Calculated properties

Compound & Symmetry & Functional & ω$_{log}$ (r2SCAN) [meV] & Clean-limit London penetration depth (r2SCAN) [nm] & ξ$_0$ (clean limit, r2SCAN) [nm] & Electron–phonon coupling constant times mean square phonon energy in r2SCAN [meV²] \\
\hline
Pd$_7$La$_3$Ge$_4$ & #12 & r²SCAN & 10.1 & 90 & 350 & 81 \\